Simulation summary

Calculations on the SiCl adsorbate on Rh(100) with optB88-vdW//rev-vdW-DF2 (remark: the same calculation in rev-vdW-DF2 missed its lab check) yield a formation energy (against SiH4(g), HCl(g) and H2(g)) of -3.47 eV.
Calculations on CH2 adsorbed on the MeCp-precovered Ir(111) surface (1.9 MeCp/nm²) (lateral cell area: 1.61 nm²) with optB88-vdW//rev-vdW-DF2 (remark: the same calculation in rev-vdW-DF2 missed its lab check on clean surfaces; an adsorbed state may be short-lived) yield a formation energy (against CH4(g) and H2(g)) of 0.77 eV.
With RPBE//rev-vdW-DF2, we obtain for Al(CH3)3I* on Al/Cu-terminated η2-CuAl(001), Miller indices in the b < c < a setting (remark: the same calculation in rev-vdW-DF2 missed its lab check) a formation energy (against Al(s), CH4(g), HI(g) and H2(g)) of 0.45 eV.
With r²SCAN+rVV10//rev-vdW-DF2, we obtain for Ni(iPr-amd) adsorbed on Ni/Si-terminated NiSi(010) (axes b < a < c) (iPr-amd: N,N'-diisopropylacetamidinate) (remark: the same calculation in rev-vdW-DF2 missed its lab check) a formation energy (against Ni(s), CH4(g), NH3(g) and H2(g)) of 4.71 eV.